According to r²SCAN+rVV10, IMnSe (Pmmn, orthorhombic) has a volume of 27.9 Å^3/atom.
According to r2SCAN meta-GGA, Al8Cu4Th (I4/mmm, tetragonal) has a volume of 15.4 Å^3/atom.